[HISS] TlNbOF4 in C2 (remark: doubtful): hole eff. mass (directional harmonic avg.) = 1.615 m0
[HSE12] Al4Si2SeS in I-4: hole eff. mass (directional harmonic avg.) = 0.562 m0, mixing energy relative to Al2SiS and Al2SiSe in the I-42d structure = 3.317 meV/atom
[DFT (LDA)] Rb2CdCl2Br2 in I4/mmm: hole eff. mass (directional harmonic avg.) = 1.673 m0, G_Hill = 8.03 GPa, Young's modulus (Voigt–Reuss–Hill average) = 21.72 GPa, elastic stiffness coefficient c11 = 50.43 GPa, elastic stiffness coefficient c12 = 10.73 GPa
[r²SCAN+D3(BJ)-ATM+SOC] YSI in Pmmn: hole eff. mass (directional harmonic avg.) = 0.608 m0